[PBEsol] L12 Al3Sc (remark: not checked against measurements): product of bulk resistivity and electron mean free path, ρ₀λ, for constant mean free path = 13.1 ×10⁻¹⁶ Ω m²
[RPBE on rescaled r2SCAN geometries] Cu (Fm-3m), free-standing 0.72 nm thick (100) film, 4 atomic layers, with 7.8 Cl atoms/nm² adsorbed in an ordered layer on the top face, 300 K, current along [011] (remark: not checked against measurements): Sharvin conductance per width G_Sh/W at a Fermi-level offset of -0.2 eV = 7.52 G₀/nm, Sharvin conductance per width G_Sh/W at a Fermi-level offset of -0.1 eV = 7.67 G₀/nm, Sharvin conductance per width G_Sh/W at a Fermi-level offset of +0.1 eV = 5.66 G₀/nm, Sharvin conductance per width G_Sh/W at a Fermi-level offset of +0.2 eV = 5.51 G₀/nm
[rev-vdW-DF2] bare Ru(0001), ordered monolayer of the carboxylic acid C12H24O3 (R-COOH → RCOO* + ½ H2, R = 11-hydroxyundecyl), 5.29 molecules per nm², 1 per cell (remark: this kind of calculation missed its lab check): height of the monolayer's topmost atom above that of the uncoated surface, excluding hydrogen atoms = 17.6 Å
[rev-vdW-DF2] otherwise hydrogen-covered silicon (110) face, band of the antisymmetric deformation of SiH3 bonded to Si (2 modes per cell) at the reacting site before the step SiH3* → SiH* + H2(g) (at two bonded surface atoms (Si-SiH3 and Si-H)), cell covering 1.3 square nanometres (remark: not checked against measurements): surface-normal component of the infrared intensity per cell = 2.8 km/mol
[B2GP-PLYP-D3(BJ)//ωB97X-D3(BJ)] gas-phase dissociative electron attachment e⁻ + ZnMe2(NCMe) → ZnMe(NCMe)⁻ (as loosely held pieces) + CH3, NCMe: acetonitrile (remark: not checked against measurements): thermochemical threshold at 0 K = 2.05 eV
[optB88-vdW//rev-vdW-DF2] elementary step Mo(CH3)Cl2* + * → MoCl2* + CH3* on Mo(110) (remark: the same calculation in rev-vdW-DF2 missed its lab check): barrier height from the adsorbed reactant to the transition state = 0.03 eV
[r2SCAN on HSE06 geometries] wurtzite ZnO (P63mc), Sb on Zn's site, charge +2, spin 1/2, about C3v symmetry, nucleus: Zn with 4 O at 1.96 to 2.05 Å, 5.16 Å from the atom with the most spin (remark: this charge is never the stable one; the isotropic part lacks core polarization): isotropic part of the zinc-67 hyperfine coupling = 2.46 MHz, ⁶⁷Zn anisotropic hyperfine constant b (A∥ = a + 2b) = 0.30 MHz
[ωB97X-D3(BJ)] gas-phase reaction Hf(N(CH3)2)4 + cyclo[CH2SiH2CH2SiH2] → Hf(CH2SiH2CH2SiH2N(CH3)2)(N(CH3)2)3, second reactant: a molecular model of a carbosilane ring of two Si; surface modeled: a low-k organosilicate (remark: another of the model's groups binds in the highest saddle, which may lie too low): entropy of activation at 298 K with respect to the free reactants (singlet channel, 1 bar standard state) = -232.9 J/(mol K), ΔZPE‡ (singlet, relative to separated reactants) = 15.2 kJ/mol
[HSE06-D3(BJ)//r2SCAN+rVV10] otherwise bare Si(001)-2×1 surface with a full top layer of As atoms, reaction C (adatom) + As (top layer) → C (top layer) + As (adatom) (incorporation of an adatom), cell cross-section 2.36 nm² parallel to the surface (remark: not checked against measurements): E_inc (negative = favorable) = -0.66 eV
[HSE06 (relaxed in HSE06)] a-InGaZnO (In:Ga:Zn = 3:1:1) with one O atom replaced by N, O site with d(O–Ga) = 1.87 Å and d(O–In) = 2.18, 2.25, 2.30 Å in the defect-free cell (remark: a learned potential made the glass; not checked against measurements, and a related check on crystals missed; one site in one model): donor ionization energy (+/0) = 0.95 eV, (0/-) level's depth below the conduction band minimum = 1.09 eV, (+/-) level relative to the valence band maximum = 1.31 eV, (+/0) level relative to the valence band maximum = 1.38 eV, acceptor ionization energy (0/-) = 1.24 eV
[B2GP-PLYP-D3(BJ)//ωB97X-D3(BJ)] gaseous CBrI, name: bromoiodomethylene: triplet energy relative to the singlet (without ZPE) = 0.45 eV
[PBEsol] antiperovskite Ni3InN, cell and coordinates from the r²SCAN meta-GGA: mean Fermi velocity v_F = 3.45 ×10⁵ m/s
[r2SCAN on r2SCAN+rVV10 geometries] α-cristobalite SiO2(101) with 4.9 single silanols per nm², Hf atom (in C9H17HfN2; bonded to 2 N and 5 C, and to O of the surface) of the adsorbed product of the step O-H* + HfCp(NMe2)3 → O-Hf(C5H5)(NMe2)2* + HNMe2, coverage 0.61 per nm² (remark: the product may have lower forms): Bader charge on Hf in the ground state = 2.34 e, Bader charge on Hf in the core-hole state, including the charge of the hole = 2.33 e, Bader electrons gained by the adsorbate upon core-hole creation (overestimates the charge transfer) = 0.19
[ωB97M-V//r2SCAN+rVV10] (0001) surface of β-Si3N4 covered by 6.0 NH2 and 6.0 NH per nm², reaction N-H* + N-SiH2(NEt2)* → (N)2SiH2* + HNEt2 (later ligand exchange; following N-H* + SiH2(NEt2)2 → N-SiH2(NEt2)* + HNEt2; the grafted Si is bonded to one NH of the surface), cell cross-section 1.50 nm² parallel to the surface (remark: r2SCAN+rVV10 missed its lab check on barriers): activation energy = 2.04 eV, activation energy of the reverse reaction starting from the adsorbed products = 1.80 eV
[B2GP-PLYP-D3(BJ)//ωB97X-D3(BJ)] gas-phase ion-pair formation e⁻ + InEt(hmds) → InEt⁺ + hmds⁻ + e⁻, hmds: bis(trimethylsilyl)amido (remark: not checked against measurements): thermochemical threshold at 0 K = 6.48 eV
[r2SCAN-D4//PBE0-D3(BJ)] the gas-phase reaction ZnMe(CH2tBu) → ZnMe + CH2tBu (remark: the same calculation in ωB97M-V missed its lab check): DH_298 (bond dissociation enthalpy) = 272.0 kJ/mol
[r2SCAN+rVV10] AlN in the NaCl (B1) structure containing 6.25% zinc and 2.08% tungsten on the metal sites, no applied stress, one SQS realization with cell contents Al44Zn3WN48: mean net Bader charge of Al = 2.54 e, mean net Bader charge of Zn = 1.22 e, mean net Bader charge of W = 2.68 e, mean net Bader charge of N = -2.46 e
[r2SCAN-D4//ωB97X-D3(BJ)] the gas-phase dissociative ionization e⁻ + InF3(CO) → InF3 + CO⁺ + 2 e⁻ (remark: not checked against measurements): thermochemical threshold at 0 K = 14.34 eV
[r2SCAN] F-43m 3C-SiC with 0.926% P occupancy of the Si site (4.5×10²⁰ cm⁻³), periodic dopants in charge state q = 0, undoped lattice parameters from r2SCAN, w/o SOC (remark: not checked against measurements): E_F − E_C (undoped host with the same number of electrons in jellium) = 0.305 eV
[rev-vdW-DF2 on r2SCAN+rVV10 geometries] lone Ta atom on a substrate-free pristine GaSe single layer (remark: the same calculation in r2SCAN+rVV10 missed its lab check; the highest hop lies on one face, not in the crossing): ΔE_TS for atom permeation, referenced to the gas-phase atom = -1.30 eV
[PBE0-D3(BJ)//ωB97X-D3(BJ)] the gas-phase dissociative ionization e⁻ + PhEt → C8H9 (SMILES C[CH]c1ccccc1) + H⁺ + 2 e⁻, parent molecule: ethylbenzene: thermochemical threshold at 0 K = 17.15 eV
[LDA] anatase TiO2, (101) film at -3% biaxial strain, space group C2/m, the ideal anatase cell's axes, single domain at 0 K and fixed strain (remark: the same calculation in r2SCAN+rVV10 missed its lab check): lowest principal value of the static dielectric constant κ = 22.0, intermediate principal static dielectric constant = 34.5, largest eigenvalue of the static dielectric tensor = 55.6
[r2SCAN molecular dynamics] clean W(100) surface, one impact of a neutral 15 eV He atom, θ = 0° from the surface normal, impact parameters b_1 = 1.81 Å and b_2 = 1.89 Å (both top-layer W), T_slab = 0 K, depth = 0 at the topmost host atom, negative above (remark: one trajectory, not a mean): kinetic energy of the target slab 16.3 fs into the simulation = 0.08 eV, kinetic energy of the target slab 19.9 fs into the simulation = 0.27 eV, kinetic energy of the target slab 46.5 fs into the simulation = 1.18 eV, kinetic energy of the target slab 56.4 fs into the simulation = 1.75 eV, kinetic energy of the target slab 124.6 fs into the simulation = 2.24 eV, kinetic energy of the target slab 195.7 fs into the simulation = 3.81 eV
[r2SCAN ΔSCF on r2SCAN+rVV10 geometries] pristine C54 TiSi2(001), C atom (bonded to 3 H and C; 2.9 Å above the adsorbate-free surface's top heavy atom) of intact adsorbed acetone, 0.64 nm⁻² coverage (remark: not checked against measurements; the thin slab distorts; the surface is metastable, as it has a lower form): core-level C 1s binding-energy shift (relative to C bonded to 3 H and C in gaseous acetone, after adding the adsorbate-free surface's work function) = -2.30 eV, initial-state part of the C 1s shift (relative to C bonded to 3 H and C in gaseous acetone, after adding the adsorbate-free surface's work function) = 0.04 eV, final-state (screening) part of the C 1s shift (relative to C bonded to 3 H and C in gaseous acetone, after adding the adsorbate-free surface's work function) = -2.34 eV